Within DD-PBE0 on HSE06 geometries, Hf on Al's site next to Si on Al's site in theta-Al2O3 (C2/m) (charge +1, spin 1/2, on the Al site with 4 O at a mean 1.77 Å and the Al site with 6 O at a mean 1.93 Å, about Cs symmetry, nucleus: Al with 6 O at 1.81 to 2.00 Å, 3.05 Å from the atom with the most spin, mean of 2 alike) (remark: this charge is never the stable one; the isotropic part lacks core polarization) is found to have an a_iso(²⁷Al) of 60.2 MHz and an axial part b of the aluminum-27 hyperfine interaction (A∥ = A_iso + 2b) of 1.74 MHz.
A pair made of an Al vacancy and Zr substituting for Al in AlN (charge +1, spin 3/2, about Cs symmetry, nucleus: Al with 4 N at 1.87 to 1.88 Å, 1.88 Å from the atom with the most spin, mean of 2 alike) was studied in PBEsol on HSE06 geometries (remark: the ground state is unsure; the isotropic part lacks core polarization), where its a_iso(²⁷Al) equals -8.44 MHz and its axial part b of the aluminum-27 hyperfine interaction (A∥ = A_iso + 2b) equals 0.34 MHz.